Relaxed structures from a DFT study of these cases:
- dicarbonyl(methylcyclopentadienyl)(nitrosyl)molybdenum adsorbed on a full inhibitor layer of acetic acid (bound by AcOH + OH* → C2H3O2* + H2O; 3.4 per nm²) on amorphous SiO2 with 4.1 OH per nm²
- the reaction [C2H3O2]* + Mo(MeCp)(CO)2(NO) → [C2H3O2]Mo(MeCp)(CO)(NO)* + CO (Mo(MeCp)(CO)2(NO) = dicarbonyl(methylcyclopentadienyl)(nitrosyl)molybdenum) at a full inhibitor layer of acetic acid (bound by AcOH + OH* → C2H3O2* + H2O; 3.4 per nm²) on amorphous SiO2 with 4.1 OH per nm²
- the reaction Mo(MeCp)(CO)2(NO) → Mo(MeCp)(CO)(NO)* + CO (Mo(MeCp)(CO)2(NO) = dicarbonyl(methylcyclopentadienyl)(nitrosyl)molybdenum) at a full inhibitor layer of acetic acid (bound by AcOH + OH* → C2H3O2* + H2O; 3.4 per nm²) on amorphous SiO2 with 4.1 OH per nm²
- the reaction O-H* + Mo(MeCp)(CO)2(NO) → O-Mo(CO)2(NO)* + MeCpH (Mo(MeCp)(CO)2(NO) = dicarbonyl(methylcyclopentadienyl)(nitrosyl)molybdenum) at a full inhibitor layer of acetic acid (bound by AcOH + OH* → C2H3O2* + H2O; 3.4 per nm²) on amorphous SiO2 with 4.1 OH per nm²
- dicarbonyl(methylcyclopentadienyl)(nitrosyl)molybdenum adsorbed on a full inhibitor layer of acetic acid (bound by AcOH + OH* → C2H3O2* + H2O; 3.4 per nm²), less one molecule per cell, on amorphous SiO2 with 4.1 OH per nm²
- the reaction O-H* + Mo(MeCp)(CO)2(NO) → O-Mo(CO)2(NO)* + MeCpH (Mo(MeCp)(CO)2(NO) = dicarbonyl(methylcyclopentadienyl)(nitrosyl)molybdenum) at a full inhibitor layer of acetic acid (bound by AcOH + OH* → C2H3O2* + H2O; 3.4 per nm²), less one molecule per cell, on amorphous SiO2 with 4.1 OH per nm²
- the reaction [C2H3O2]* + Mo(MeCp)(CO)2(NO) → [C2H3O2]Mo(MeCp)(CO)(NO)* + CO (Mo(MeCp)(CO)2(NO) = dicarbonyl(methylcyclopentadienyl)(nitrosyl)molybdenum) at a full inhibitor layer of acetic acid (bound by AcOH + OH* → C2H3O2* + H2O; 3.4 per nm²), less one molecule per cell, on amorphous SiO2 with 4.1 OH per nm²
- the reaction Mo(MeCp)(CO)2(NO) → Mo(MeCp)(CO)(NO)* + CO (Mo(MeCp)(CO)2(NO) = dicarbonyl(methylcyclopentadienyl)(nitrosyl)molybdenum) at a full inhibitor layer of acetic acid (bound by AcOH + OH* → C2H3O2* + H2O; 3.4 per nm²), less one molecule per cell, on amorphous SiO2 with 4.1 OH per nm²

They can include metastable forms and reference structures, such as a clean host or a free molecule. Learned potentials proposed many of the starting structures, and made any amorphous part.

A slab (C10H22O65Si29), relaxed in r2SCAN+rVV10 with the first 34 atoms held:
126
Lattice="12.0481 0 0 -0.1842 12.0409 0 0 0 27.5" pbc="T T F"
H 6.495 8.504 6
H 1.397 2.37 6.221
H 5.891 4.253 6.189
H 11.44 11.547 6.235
O 0.269 11.591 6.618
O 0.771 2.226 6.933
O 8.161 3.645 7.092
H 10.633 4.226 7.212
Si 6.606 3.958 7.436
Si 6.571 8.685 7.449
Si 0.771 0.764 7.654
O 7.192 10.182 7.743
H 2.94 4.14 7.884
Si 9.444 3.98 8.027
O 5.941 2.668 8.148
O 7.549 7.546 8.092
O 5.076 8.57 8.086
O 2.237 0.405 8.21
O 6.488 5.182 8.481
O 9.145 0.083 8.704
O 11.695 0.874 8.784
O 9.067 5.368 8.81
O 3.884 10.753 8.875
O 9.703 2.679 8.951
Si 7.654 6.183 8.968
Si 7.948 10.878 9
Si 3.326 0.06 9.347
Si 10.2 1.178 9.301
Si 4.285 9.267 9.312
O 8.806 9.659 9.647
O 2.968 8.441 9.835
O 6.863 11.426 10.101
O 5.329 9.28 10.562
O 2.308 11.819 10.685
Si 3.003 4.295 9.33
O 2.994 5.889 9.477
O 4.472 1.165 9.658
Si 5.354 2.52 9.657
O 4.376 3.75 9.988
O 1.796 3.566 10.132
O 7.306 6.457 10.519
Si 2.841 7.025 10.586
O 6.543 2.642 10.763
O 10.337 1.104 10.908
Si 9.199 9.472 11.215
O 1.408 6.791 11.31
O 10.687 9.987 11.486
O 11.745 3.28 11.572
O 4.134 7.039 11.584
Si 1.319 3.307 11.664
O 9.004 7.961 11.737
Si 7.107 11.483 11.712
O 9.049 3.176 11.763
Si 10.465 2.37 11.925
Si 4.971 8.405 11.923
Si 7.603 2.462 11.966
Si 7.663 7.077 11.96
Si 1.997 0.285 12.135
O 7.908 0.881 12.072
O 8.192 10.372 12.09
O 1.97 1.917 12.214
O 0.304 11.815 12.292
O 6.408 7.959 12.522
O 1.758 4.571 12.604
O 5.878 11.263 12.746
Si 1.218 6.101 12.781
Si 11.424 10.61 12.78
O 4.005 9.243 12.905
O 7.962 5.92 13.035
O 2.755 11.59 13.224
O 10.74 1.827 13.42
O 7.054 2.861 13.446
O 11.751 6.071 13.386
O 0.242 9.375 13.353
O 1.958 7.22 13.714
O 10.342 11.248 13.84
Si 3.35 10.283 13.969
H 5.597 4.802 14.083
H 5.099 6.468 14.32
Si 10.232 0.694 14.436
Si 1.152 8.487 14.357
Si 5.889 11.376 14.385
Si 8.538 5.715 14.528
O 9.189 4.244 14.611
O 6.13 0.877 14.808
O 8.702 1.068 14.79
Si 7.336 1.938 14.762
C 5.193 5.501 14.819
O 9.698 6.823 14.849
Si 11.278 6.519 14.886
O 2.278 9.499 14.907
O 7.159 10.476 14.93
O 4.527 10.758 14.958
O 0.971 0.254 15.225
H 4.215 5.172 15.161
O 0.078 7.82 15.389
H 9.399 3.906 15.51
O 1.563 4.917 15.48
O 7.411 5.991 15.675
H 9.434 9.567 15.705
O 10.951 0.752 15.929
O 11.475 5.321 16.016
C 6.12 5.638 15.982
C 0.186 0.362 16.132
O 7.168 2.829 16.125
C 0.607 4.674 16.175
C 7.606 10.535 16.22
H 8.231 8.523 16.43
C 8.669 9.523 16.482
O 7.162 11.322 17.015
H 11.726 3.034 17.142
O 9.169 3.194 17.066
O 5.817 5.512 17.134
C 7.986 2.968 17.195
H 1.476 3.093 17.289
C 0.554 3.67 17.274
H 9.098 9.684 17.467
C 0.472 0.066 17.567
H 1.36 12.021 17.723
H 11.858 11.155 17.816
H 0.034 0.824 18.215
H 0.421 4.19 18.226
H 6.803 1.856 18.537
C 7.261 2.846 18.484
H 6.46 3.589 18.494
H 7.943 3.002 19.316

A slab (C10H22O65Si29), relaxed in r2SCAN+rVV10 with the first 34 atoms held:
126
Lattice="12.0481 0 0 -0.1842 12.0409 0 0 0 27.5" pbc="T T F"
H 6.495 8.504 6
H 1.397 2.37 6.221
H 5.891 4.253 6.189
H 11.44 11.547 6.235
O 0.269 11.591 6.618
O 0.771 2.226 6.933
O 8.161 3.645 7.092
H 10.633 4.226 7.212
Si 6.606 3.958 7.436
Si 6.571 8.685 7.449
Si 0.771 0.764 7.654
O 7.192 10.182 7.743
H 2.94 4.14 7.884
Si 9.444 3.98 8.027
O 5.941 2.668 8.148
O 7.549 7.546 8.092
O 5.076 8.57 8.086
O 2.237 0.405 8.21
O 6.488 5.182 8.481
O 9.145 0.083 8.704
O 11.695 0.874 8.784
O 9.067 5.368 8.81
O 3.884 10.753 8.875
O 9.703 2.679 8.951
Si 7.654 6.183 8.968
Si 7.948 10.878 9
Si 3.326 0.06 9.347
Si 10.2 1.178 9.301
Si 4.285 9.267 9.312
O 8.806 9.659 9.647
O 2.968 8.441 9.835
O 6.863 11.426 10.101
O 5.329 9.28 10.562
O 2.308 11.819 10.685
Si 3.004 4.296 9.329
O 3 5.891 9.475
O 4.473 1.164 9.66
Si 5.353 2.519 9.656
O 4.375 3.749 9.988
O 1.797 3.572 10.134
O 7.306 6.457 10.519
Si 2.843 7.024 10.584
O 6.544 2.645 10.761
O 10.338 1.104 10.908
Si 9.2 9.474 11.215
O 1.409 6.785 11.306
O 10.688 9.99 11.487
O 11.746 3.281 11.57
O 4.133 7.039 11.586
Si 1.319 3.309 11.664
O 9.004 7.963 11.738
Si 7.108 11.485 11.711
O 9.05 3.178 11.766
Si 10.466 2.372 11.923
Si 4.971 8.405 11.923
Si 7.603 2.464 11.965
Si 7.663 7.079 11.959
Si 1.998 0.286 12.134
O 7.907 0.882 12.071
O 8.192 10.374 12.091
O 1.971 1.918 12.215
O 0.305 11.818 12.298
O 6.407 7.959 12.523
O 1.757 4.57 12.61
O 5.879 11.264 12.746
Si 1.218 6.101 12.78
Si 11.422 10.614 12.783
O 4.005 9.246 12.903
O 7.963 5.923 13.036
O 2.755 11.594 13.228
O 10.743 1.83 13.419
O 7.052 2.865 13.444
O 11.751 6.071 13.386
O 0.239 9.378 13.357
O 1.956 7.221 13.711
O 10.334 11.252 13.836
Si 3.351 10.284 13.969
H 5.596 4.849 14.072
Si 10.229 0.699 14.433
H 5.09 6.503 14.359
Si 1.153 8.488 14.357
Si 5.889 11.378 14.384
Si 8.539 5.722 14.529
O 9.184 4.249 14.619
O 6.128 0.879 14.807
O 8.701 1.076 14.788
Si 7.332 1.943 14.759
C 5.193 5.523 14.83
O 9.699 6.829 14.847
Si 11.278 6.521 14.884
O 2.284 9.494 14.906
O 7.16 10.481 14.933
O 4.529 10.758 14.958
H 4.219 5.179 15.169
O 0.944 0.123 15.259
O 0.083 7.818 15.391
H 9.391 3.917 15.521
O 1.562 4.924 15.496
O 7.414 6.003 15.678
H 9.438 9.572 15.689
O 10.949 0.758 15.926
O 11.47 5.327 16.019
C 6.128 5.639 15.989
O 7.164 2.832 16.122
C 0.154 0.297 16.153
C 0.607 4.696 16.198
C 7.62 10.548 16.216
H 8.239 8.534 16.426
C 8.681 9.532 16.473
O 7.191 11.344 17.011
O 9.155 3.206 17.081
O 5.834 5.491 17.141
C 7.975 2.96 17.199
H 11.754 3.067 17.22
C 0.565 3.73 17.332
H 1.5 3.179 17.376
H 9.119 9.693 17.453
C 0.436 0.039 17.599
H 0.811 11.15 17.686
H 1.078 0.837 17.976
H 11.573 0.008 18.191
H 0.413 4.282 18.262
H 6.826 1.787 18.511
C 7.247 2.794 18.481
H 6.419 3.505 18.501
H 7.917 2.957 19.32

A slab (C18H29MoNO68Si29), relaxed in r2SCAN+rVV10 with the first 34 atoms held:
146
Lattice="12.0481 0 0 -0.1842 12.0409 0 0 0 30" pbc="T T F"
H 6.495 8.504 6
H 1.397 2.37 6.221
H 5.891 4.253 6.189
H 11.44 11.547 6.235
O 0.269 11.591 6.618
O 0.771 2.226 6.933
O 8.161 3.645 7.092
H 10.633 4.226 7.212
Si 6.606 3.958 7.436
Si 6.571 8.685 7.449
Si 0.771 0.764 7.654
O 7.192 10.182 7.744
H 2.94 4.14 7.884
Si 9.444 3.98 8.027
O 5.941 2.668 8.148
O 7.549 7.546 8.092
O 5.076 8.57 8.086
O 2.237 0.405 8.21
O 6.488 5.182 8.481
O 9.145 0.083 8.704
O 11.695 0.874 8.784
O 9.067 5.368 8.81
O 3.884 10.753 8.875
O 9.703 2.679 8.951
Si 7.654 6.183 8.968
Si 7.948 10.878 9.001
Si 3.326 0.06 9.346
Si 10.2 1.178 9.301
Si 4.285 9.267 9.312
O 8.806 9.659 9.647
O 2.968 8.441 9.835
O 6.863 11.426 10.101
O 5.329 9.28 10.562
O 2.308 11.819 10.685
Si 2.996 4.303 9.33
O 2.986 5.897 9.478
O 4.47 1.166 9.661
Si 5.349 2.524 9.656
O 4.367 3.752 9.985
O 1.787 3.595 10.145
O 7.287 6.472 10.511
Si 2.838 7.028 10.592
O 6.535 2.659 10.765
O 10.331 1.102 10.906
Si 9.208 9.468 11.217
O 1.416 6.798 11.335
O 10.706 9.954 11.506
O 11.736 3.284 11.572
O 4.133 7.037 11.587
Si 1.307 3.324 11.673
O 8.988 7.96 11.74
Si 7.116 11.481 11.707
O 9.043 3.176 11.766
Si 10.458 2.368 11.925
Si 4.962 8.408 11.919
Si 7.594 2.467 11.967
Si 7.645 7.078 11.956
Si 1.984 0.303 12.124
O 7.892 0.885 12.06
O 8.218 10.389 12.088
O 1.969 1.932 12.207
O 0.286 11.851 12.274
O 6.395 7.966 12.532
O 1.736 4.576 12.639
O 5.889 11.228 12.736
Si 1.204 6.111 12.805
Si 11.446 10.622 12.781
O 3.96 9.247 12.877
O 7.926 5.893 13.005
O 2.719 11.605 13.241
O 0.359 9.439 13.324
O 10.741 1.813 13.411
O 11.725 6.09 13.379
O 7.052 2.85 13.453
O 1.945 7.22 13.757
Si 3.352 10.302 13.945
O 10.367 11.232 13.851
H 5.525 4.672 14.015
H 5.17 6.374 14.23
Si 10.239 0.682 14.433
Si 1.142 8.498 14.378
Si 5.915 11.344 14.374
Si 8.503 5.696 14.502
O 9.202 4.249 14.604
O 8.691 1.014 14.742
C 5.172 5.409 14.74
O 6.137 0.841 14.794
Si 7.34 1.903 14.752
O 3.601 2.413 14.833
O 9.625 6.847 14.794
Si 11.205 6.562 14.857
O 2.315 9.492 14.95
O 7.173 10.428 14.92
O 4.542 10.732 14.928
H 4.169 5.148 15.062
O -0.012 7.881 15.333
O 0.917 0.119 15.411
H 9.385 3.919 15.515
O 1.507 5.043 15.607
O 7.357 5.937 15.637
C 2.933 2.418 15.741
H 9.454 9.565 15.706
O 10.912 0.851 15.923
C 6.101 5.446 15.911
H 5.113 8.038 16.024
O 7.211 2.77 16.121
O 11.401 5.433 16.052
C 0.144 0.535 16.242
C 7.61 10.503 16.215
C 0.571 4.942 16.368
H 8.289 8.526 16.496
C 8.706 9.537 16.497
H 3.094 6.372 16.724
O 5.83 5.13 17.032
C 4.589 8.029 16.971
O 7.116 11.272 17.002
O 9.178 3.238 17.078
C 8.023 2.893 17.2
C 3.485 7.188 17.31
Mo 2.637 9.364 17.279
H 9.158 9.747 17.462
C 3.068 11.243 17.59
C 0.437 0.768 17.684
C 0.594 4.32 17.719
N 0.907 9.495 17.714
H 1.362 1.335 17.768
H 11.805 3.627 17.814
O 3.638 0.246 17.926
H 1.545 3.828 17.895
C 4.846 8.902 18.04
O 11.817 9.492 18.076
H 5.596 9.679 18.065
H 11.659 1.274 18.176
H 0.423 11.844 18.161
H 6.97 1.559 18.437
C 7.328 2.591 18.473
H 6.452 3.238 18.544
H 0.43 5.109 18.458
C 3.069 7.575 18.618
C 3.893 8.649 19.081
H 2.262 7.132 19.183
H 7.994 2.744 19.316
C 3.894 9.261 20.443
H 4.212 10.303 20.404
H 2.9 9.226 20.889
H 4.58 8.725 21.105

A slab (C17H29MoNO67Si29), relaxed in r2SCAN+rVV10 with the first 34 atoms held:
144
Lattice="12.0481 0 0 -0.1842 12.0409 0 0 0 30" pbc="T T F"
H 6.495 8.504 6
H 1.397 2.37 6.221
H 5.891 4.253 6.189
H 11.44 11.547 6.235
O 0.269 11.591 6.618
O 0.771 2.226 6.933
O 8.161 3.645 7.092
H 10.633 4.226 7.212
Si 6.606 3.958 7.436
Si 6.571 8.685 7.449
Si 0.771 0.764 7.654
O 7.192 10.182 7.744
H 2.94 4.14 7.884
Si 9.444 3.98 8.027
O 5.941 2.668 8.148
O 7.549 7.546 8.092
O 5.076 8.57 8.086
O 2.237 0.405 8.21
O 6.488 5.182 8.481
O 9.145 0.083 8.704
O 11.695 0.874 8.784
O 9.067 5.368 8.81
O 3.884 10.753 8.875
O 9.703 2.679 8.951
Si 7.654 6.183 8.968
Si 7.948 10.878 9.001
Si 3.326 0.06 9.346
Si 10.2 1.178 9.301
Si 4.285 9.267 9.312
O 8.806 9.659 9.647
O 2.968 8.441 9.835
O 6.863 11.426 10.101
O 5.329 9.28 10.562
O 2.308 11.819 10.685
Si 2.997 4.3 9.332
O 2.974 5.895 9.48
O 4.468 1.168 9.66
Si 5.35 2.524 9.656
O 4.372 3.756 9.983
O 1.795 3.586 10.154
O 7.282 6.471 10.509
Si 2.837 7.028 10.593
O 6.536 2.653 10.764
O 10.332 1.102 10.905
Si 9.207 9.468 11.219
O 1.415 6.802 11.345
O 10.701 9.955 11.522
O 11.742 3.28 11.572
O 4.135 7.032 11.583
Si 1.313 3.315 11.681
O 8.986 7.958 11.735
Si 7.117 11.483 11.706
O 9.045 3.18 11.756
Si 10.458 2.371 11.92
Si 4.963 8.405 11.918
Si 7.599 2.469 11.965
Si 7.642 7.079 11.953
Si 1.987 0.294 12.129
O 7.897 0.886 12.067
O 8.214 10.388 12.088
O 1.976 1.925 12.22
O 0.288 11.843 12.276
O 6.395 7.966 12.531
O 1.739 4.572 12.647
O 5.885 11.229 12.727
Si 1.204 6.105 12.808
Si 11.438 10.626 12.797
O 3.955 9.234 12.876
O 7.918 5.893 13.002
O 2.729 11.591 13.236
O 0.343 9.435 13.345
O 10.727 1.824 13.408
O 7.061 2.861 13.448
O 11.735 6.069 13.405
O 1.941 7.203 13.776
Si 3.36 10.293 13.949
O 10.357 11.248 13.861
H 5.623 4.763 14.047
Si 10.238 0.701 14.444
H 4.929 6.328 14.429
Si 1.14 8.493 14.386
Si 5.918 11.353 14.364
Si 8.488 5.738 14.506
O 9.159 4.283 14.648
O 6.127 0.856 14.768
O 8.694 1.044 14.78
Si 7.332 1.919 14.754
C 5.169 5.347 14.849
O 9.624 6.885 14.757
Si 11.196 6.567 14.867
O 7.186 10.453 14.914
O 4.558 10.718 14.921
O 2.322 9.479 14.951
H 4.259 4.865 15.199
O 0.937 0.172 15.278
O -0.001 7.87 15.353
H 9.333 3.963 15.564
O 7.349 6.045 15.633
H 9.473 9.618 15.794
O 10.963 0.903 15.909
O 1.451 4.998 15.883
C 6.127 5.52 15.984
C 0.23 0.652 16.132
O 7.162 2.798 16.114
O 11.318 5.463 16.086
C 7.598 10.528 16.216
H 3.246 6.658 16.353
H 8.262 8.535 16.441
C 0.445 4.973 16.548
C 8.669 9.545 16.527
H 5.319 8.367 16.802
O 7.105 11.316 16.984
O 9.101 3.265 17.127
O 5.899 5.297 17.137
C 7.946 2.91 17.216
C 3.382 7.299 17.211
Mo 2.491 9.462 17.293
H 1.477 1.786 17.394
C 4.47 8.201 17.45
C 3.171 11.288 17.44
C 0.67 1.059 17.496
H 9.056 9.713 17.527
O 3.847 0.278 17.65
N 0.776 9.877 17.599
H 11.557 3.681 17.934
C 0.294 4.437 17.931
O 11.677 10.057 17.876
H 1.093 0.194 18.002
H 11.895 1.464 18.076
H 1.235 4.037 18.296
C 2.521 7.36 18.326
H 6.852 1.561 18.401
H 1.599 6.814 18.449
C 7.22 2.587 18.466
H 6.349 3.242 18.531
H -0.06 5.238 18.583
C 4.271 8.821 18.716
H 5.742 10.387 18.712
C 3.047 8.32 19.241
H 7.868 2.717 19.327
C 5.208 9.747 19.413
H 5.95 9.167 19.97
H 4.675 10.382 20.121
H 2.618 8.597 20.193

A slab (C10H22O65Si29), relaxed in r2SCAN+rVV10 with the first 34 atoms held:
126
Lattice="12.0481 0 0 -0.1842 12.0409 0 0 0 27.5" pbc="T T F"
H 6.495 8.504 6
H 1.397 2.37 6.221
H 5.891 4.253 6.189
H 11.44 11.547 6.235
O 0.269 11.591 6.618
O 0.771 2.226 6.933
O 8.161 3.645 7.092
H 10.633 4.226 7.212
Si 6.606 3.958 7.436
Si 6.571 8.685 7.449
Si 0.771 0.764 7.654
O 7.192 10.182 7.743
H 2.94 4.14 7.884
Si 9.444 3.98 8.027
O 5.941 2.668 8.148
O 7.549 7.546 8.092
O 5.076 8.57 8.086
O 2.237 0.405 8.21
O 6.488 5.182 8.481
O 9.145 0.083 8.704
O 11.695 0.874 8.784
O 9.067 5.368 8.81
O 3.884 10.753 8.875
O 9.703 2.679 8.951
Si 7.654 6.183 8.968
Si 7.948 10.878 9
Si 3.326 0.06 9.347
Si 10.2 1.178 9.301
Si 4.285 9.267 9.312
O 8.806 9.659 9.647
O 2.968 8.441 9.835
O 6.863 11.426 10.101
O 5.329 9.28 10.562
O 2.308 11.819 10.685
Si 3.004 4.295 9.329
O 2.998 5.89 9.476
O 4.472 1.164 9.659
Si 5.353 2.519 9.656
O 4.375 3.749 9.989
O 1.797 3.571 10.135
O 7.306 6.46 10.515
Si 2.843 7.025 10.584
O 6.543 2.645 10.761
O 10.337 1.104 10.908
Si 9.2 9.482 11.215
O 1.406 6.788 11.303
O 10.686 10.004 11.487
O 11.747 3.278 11.574
O 4.132 7.038 11.587
Si 1.321 3.306 11.665
O 9.013 7.969 11.732
Si 7.103 11.487 11.713
O 9.05 3.179 11.763
Si 10.464 2.372 11.924
Si 7.675 7.084 11.949
Si 4.975 8.403 11.927
Si 7.602 2.467 11.965
Si 2.001 0.284 12.137
O 7.906 0.884 12.077
O 8.188 10.376 12.091
O 1.975 1.918 12.216
O 0.307 11.819 12.304
O 6.413 7.946 12.52
O 1.755 4.572 12.61
O 5.872 11.271 12.743
Si 1.212 6.102 12.774
Si 11.417 10.621 12.787
O 4.009 9.243 12.907
O 7.997 5.919 13.011
O 2.755 11.586 13.225
O 10.734 1.834 13.422
O 7.055 2.877 13.443
O 11.747 6.066 13.389
O 0.22 9.378 13.369
O 1.946 7.223 13.71
H 5.408 5.31 13.783
O 10.333 11.261 13.844
Si 3.356 10.279 13.974
Si 10.222 0.706 14.441
Si 1.144 8.49 14.36
Si 5.886 11.382 14.384
Si 8.544 5.694 14.51
O 9.201 4.227 14.609
H 4.108 6.141 14.689
O 6.126 0.887 14.803
O 8.699 1.096 14.809
Si 7.326 1.952 14.757
C 5.06 5.624 14.77
Si 11.281 6.51 14.892
O 9.697 6.797 14.873
O 2.274 9.498 14.905
O 7.174 10.5 14.912
O 4.524 10.772 14.961
O 0.972 0.262 15.235
H 4.94 4.712 15.36
C 6.08 6.501 15.413
O 0.08 7.809 15.397
H 9.428 3.897 15.504
O 1.585 4.909 15.512
O 7.314 5.888 15.564
H 9.42 9.585 15.701
O 5.906 7.609 15.83
O 10.948 0.761 15.931
O 11.485 5.303 16.013
C 0.176 0.353 16.135
O 7.113 2.842 16.125
C 0.612 4.653 16.178
C 7.575 10.523 16.216
H 8.215 8.536 16.426
C 8.657 9.534 16.478
O 7.083 11.27 17.023
O 9.109 3.226 17.081
H 1.422 2.997 17.232
H 11.67 3.043 17.154
C 7.905 3.106 17.174
C 0.537 3.627 17.259
H 9.082 9.7 17.464
C 0.443 0.009 17.564
H 1.328 11.967 17.734
H 11.836 11.085 17.77
H 12.033 0.738 18.232
H 0.476 4.138 18.222
H 6.388 4.05 18.3
C 7.132 3.263 18.437
H 6.591 2.337 18.64
H 7.796 3.509 19.26

A slab (C18H29MoNO68Si29), relaxed in r2SCAN+rVV10 with the first 34 atoms held:
146
Lattice="12.0481 0 0 -0.1842 12.0409 0 0 0 30" pbc="T T F"
H 6.495 8.504 6
H 1.397 2.37 6.221
H 5.891 4.253 6.189
H 11.44 11.547 6.235
O 0.269 11.591 6.618
O 0.771 2.226 6.933
O 8.161 3.645 7.092
H 10.633 4.226 7.212
Si 6.606 3.958 7.436
Si 6.571 8.685 7.449
Si 0.771 0.764 7.654
O 7.192 10.182 7.744
H 2.94 4.14 7.884
Si 9.444 3.98 8.027
O 5.941 2.668 8.148
O 7.549 7.546 8.092
O 5.076 8.57 8.086
O 2.237 0.405 8.21
O 6.488 5.182 8.481
O 9.145 0.083 8.704
O 11.695 0.874 8.784
O 9.067 5.368 8.81
O 3.884 10.753 8.875
O 9.703 2.679 8.951
Si 7.654 6.183 8.968
Si 7.948 10.878 9.001
Si 3.326 0.06 9.346
Si 10.2 1.178 9.301
Si 4.285 9.267 9.312
O 8.806 9.659 9.647
O 2.968 8.441 9.835
O 6.863 11.426 10.101
O 5.329 9.28 10.562
O 2.308 11.819 10.685
Si 3.005 4.298 9.328
O 3.006 5.893 9.469
O 4.473 1.163 9.659
Si 5.354 2.519 9.658
O 4.375 3.748 9.989
O 1.795 3.58 10.134
O 7.31 6.459 10.517
Si 2.84 7.023 10.581
O 6.538 2.638 10.771
O 10.335 1.107 10.908
Si 9.197 9.483 11.218
O 1.402 6.778 11.292
O 10.676 10.019 11.495
O 11.742 3.281 11.567
O 4.128 7.035 11.586
Si 1.315 3.313 11.662
O 9.013 7.969 11.735
Si 7.106 11.491 11.709
O 9.043 3.181 11.764
Si 10.459 2.376 11.923
Si 4.974 8.397 11.922
Si 7.599 2.464 11.976
Si 7.675 7.081 11.953
Si 1.993 0.292 12.13
O 7.914 0.882 12.08
O 8.174 10.367 12.093
O 1.973 1.924 12.21
O 0.295 11.841 12.304
O 6.41 7.943 12.518
O 1.747 4.574 12.613
O 5.865 11.289 12.736
Si 1.204 6.104 12.77
Si 11.412 10.638 12.794
O 4.008 9.25 12.892
O 7.995 5.92 13.017
O 2.74 11.592 13.225
O 10.731 1.843 13.422
O 11.738 6.073 13.383
O 0.229 9.397 13.357
O 7.056 2.863 13.458
O 1.939 7.236 13.69
O 10.325 11.273 13.85
H 5.196 5.281 14.035
Si 3.343 10.28 13.954
Si 1.137 8.497 14.347
Si 5.869 11.391 14.369
Si 10.232 0.72 14.452
Si 8.561 5.67 14.505
O 9.24 4.214 14.589
O 6.148 0.873 14.838
O 8.704 1.088 14.83
Si 7.335 1.958 14.786
Si 11.281 6.508 14.892
O 9.692 6.79 14.884
O 2.285 9.483 14.895
O 7.16 10.497 14.905
O 4.514 10.771 14.943
C 4.988 5.702 15.023
H 4.08 6.299 14.992
O 0.743 12.038 15.336
O 0.068 7.823 15.38
H 9.453 3.876 15.488
O 1.619 5.014 15.505
C 6.154 6.521 15.456
O 7.314 5.79 15.557
H 4.858 4.851 15.696
O 6.143 7.69 15.734
H 9.497 9.871 15.705
O 10.976 0.826 15.927
O 11.509 5.316 16.02
O 7.127 2.845 16.146
C 0.169 0.358 16.203
C 0.677 4.742 16.21
C 7.496 10.427 16.199
H 8.497 8.606 16.393
C 8.744 9.669 16.465
H 4.451 8.795 16.919
O 9.134 3.269 17.058
H 2.501 10.596 17.148
O 6.814 10.937 17.074
C 7.929 3.169 17.178
O 4.033 1.93 17.349
H 1.6 3.207 17.347
H 11.842 3.156 17.305
C 0.682 3.788 17.352
H 9.109 9.89 17.465
C 0.465 0.316 17.667
C 4.634 0.99 17.698
H 1.49 0.648 17.834
C 4.155 9.292 17.832
C 3.132 10.25 17.952
H 0.216 11.314 17.99
H 11.808 0.907 18.243
H 6.444 4.207 18.254
H 0.613 4.359 18.281
C 7.171 3.411 18.431
O 1.093 7.287 18.441
C 0.628 8.312 18.397
H 6.505 7.954 18.54
Mo 5.167 11.389 18.452
H 6.602 2.516 18.688
C 4.803 9.128 19.095
H 7.846 3.68 19.237
C 3.131 10.732 19.301
C 5.874 8.136 19.412
N 6.321 0.192 19.7
H 5.442 7.175 19.712
H 2.438 11.436 19.731
C 4.159 10.028 19.998
H 6.508 8.48 20.23
O 6.858 0.676 20.646
H 4.41 10.155 21.041
